DFT results

ordered InSb0.5As0.5 (space group #187), at a pressure of 4 GPa
functional: r²SCAN
cell volume per atom: 24.5 Å3/atom

ZrVS3Se (space group #6)
functional: r2SCAN+rVV10
magnetic moment: 0.17 μB/atom

AgNaIn2Te4 (space group #25)
functional: GGA-PBEsol
cell volume per atom: 34.9 Å3/atom

ZrNi3Ge2Si2 (space group #6)
functional: HSE
compression modulus: 128 GPa

Ag2CdGeSe3Te (space group #8), -1% strain applied along the [100] axis
functional: GGA-PBEsol
cell volume per atom: 26.9 Å3/atom

C10H10O4S2 (space group #2), at a pressure of 2 GPa
functional: DD-r2SCANH
calculated band gap: 4.97 eV

Cu4AlGa3Te8 (space group #1)
functional: PET-OMAD-S+D3(BJ) (machine-learned potential)
compression modulus: 55 GPa

powellite (calcium molybdate), biaxial ε∥ = +1%, (001) plane
functional: LDA
energy difference ΔE with respect to the unstrained lattice: 1.511 meV atom⁻¹
average in-plane stress (σxx + σyy)/2 (tensile > 0): 1.931 GPa

Sb2NaTe4 (space group P3m1)
functional: OFR2
mean density of states in a window of roughly ±0.2 eV centred on EF: 0.478 states/eV per atom

Cd3HgS2Se2 (space group #160)
functional: vdW-DF3-opt2
remark: doubtful: it includes the strain energy of another functional's geometry
formation energy from the elements: -0.49 eV/atom

Nb5Rh (space group C2/m)
functional: GGA-PBEsol
mean density of states in a window of roughly ±0.2 eV centred on EF: 0.645 states/eV per atom

C8H10N2Se6 (space group #1)
functional: rVV10
formation energy from the elements: 0.15 eV/atom

Ag2HgGeSe4 (space group Pmn21), +2% biaxial strain in the (001) plane
functional: N12
energy difference ΔE with respect to the unstrained lattice: 4.648 meV atom⁻¹
average in-plane stress (σxx + σyy)/2 (tensile > 0): 1.482 GPa

CdPb4S5 (space group #139), +2% strain applied along the [100] axis
functional: GGA-PBEsol
cell volume per atom: 24.9 Å3/atom

CeGd2In3 (space group #123)
functional: PBEsol+U
mean density of states in a window of roughly ±0.2 eV centred on EF: 1.403 states/eV per atom
spin polarization near EF: 57.77 %
maximum site-projected spin moment: 7.363 μ_B

Cd3Zn2STe4 (space group #8)
functional: HSE
Debye temperature ΘD from the average sound velocity: 197.5 K